First-principles data

Task: estimate the DFT-r2SCAN result for C_i diffusion in tantalum mononitride (P-62m) (C substitutional on a N site by kick-out in the ground state, highest saddle of [001] migration, C coordinated by 1 N, host N atoms off their lattice sites).
Answer: shortest C-N distance 1.35 Å and distance of C from the nearest ideal N site (a vacated one) 0.44 Å